DFT results

PBE0-D3(BJ) gives the gas-phase reaction AlMe(NMe2)2 → AlMe(NMe2) + NMe2 an Al-L bond length in the reactant (L = leaving ligand, bound through N) of 1.782 Å, a total bond order to the leaving ligand (Wiberg-Mayer analysis) of 0.88, a relaxed force constant of the breaking bond of 366 N/m, a QTAIM charge of the leaving ligand in the reactant of -0.81 e and an unrelaxed electronic dissociation energy of 377 kJ mol⁻¹.

PBE0-D3(BJ) predicts that the gas-phase reaction AlMe2(hmds) → AlMe2 + hmds (hmds: bis(trimethylsilyl)amido) has an Al-L bond length in the reactant (L = leaving ligand, bound through N) of 1.807 Å, a total bond order to the leaving ligand (Wiberg-Mayer analysis) of 0.78, a relaxed force constant of the breaking bond of 312 N/m, a QTAIM charge of the leaving ligand in the reactant of -0.82 e and an unrelaxed electronic dissociation energy of 474 kJ mol⁻¹.

PBE0-D3(BJ) gives the gas-phase reaction AlH3(NCMe) → AlH3 + MeCN (NCMe: acetonitrile) an Al-L bond length in the reactant (L = leaving ligand, bound through N) of 2.025 Å, a total bond order to the leaving ligand (Wiberg-Mayer analysis) of 0.46, a relaxed force constant of the breaking bond of 99 N/m, a QTAIM charge of the leaving ligand in the reactant of -0.02 e and an unrelaxed electronic dissociation energy of 114 kJ mol⁻¹.

PBE0-D3(BJ) predicts that the gas-phase reaction Al(NMe2)2 → Al(NMe2) + NMe2 has an Al-L bond length in the reactant (L = leaving ligand, bound through N) of 1.789 Å, a total bond order to the leaving ligand (Wiberg-Mayer analysis) of 0.92, a relaxed force constant of the breaking bond of 346 N/m, a QTAIM charge of the leaving ligand in the reactant of -0.81 e and an unrelaxed electronic dissociation energy of 208 kJ mol⁻¹.

PBE0-D3(BJ) predicts that the gas-phase reaction AlMe2(NEtMe) → AlMe2 + NEtMe has an Al-L bond length in the reactant (L = leaving ligand, bound through N) of 1.781 Å, a total bond order to the leaving ligand (Wiberg-Mayer analysis) of 0.93, a relaxed force constant of the breaking bond of 370 N/m, a QTAIM charge of the leaving ligand in the reactant of -0.80 e and an unrelaxed electronic dissociation energy of 398 kJ mol⁻¹.

PBE0-D3(BJ) predicts that the gas-phase reaction AlBr3(NH3) → AlBr3 + NH3 has an Al-L bond length in the reactant (L = leaving ligand, bound through N) of 1.997 Å, a total bond order to the leaving ligand (Wiberg-Mayer analysis) of 0.41, a relaxed force constant of the breaking bond of 145 N/m, a QTAIM charge of the leaving ligand in the reactant of 0.03 e and an unrelaxed electronic dissociation energy of 189 kJ mol⁻¹.

PBE0-D3(BJ) predicts that the gas-phase reaction Al(NH2)2(NMe2) → Al(NH2)(NMe2) + NH2 has an Al-L bond length in the reactant (L = leaving ligand, bound through N) of 1.771 Å, a total bond order to the leaving ligand (Wiberg-Mayer analysis) of 0.89, a relaxed force constant of the breaking bond of 384 N/m, a QTAIM charge of the leaving ligand in the reactant of -0.82 e and an unrelaxed electronic dissociation energy of 444 kJ mol⁻¹.

PBE0-D3(BJ) gives the gas-phase reaction AlH2(NCO) → AlH2 + NCO an Al-L bond length in the reactant (L = leaving ligand, bound through N) of 1.769 Å, a total bond order to the leaving ligand (Wiberg-Mayer analysis) of 0.77, a relaxed force constant of the breaking bond of 369 N/m, a QTAIM charge of the leaving ligand in the reactant of -0.86 e and an unrelaxed electronic dissociation energy of 523 kJ mol⁻¹.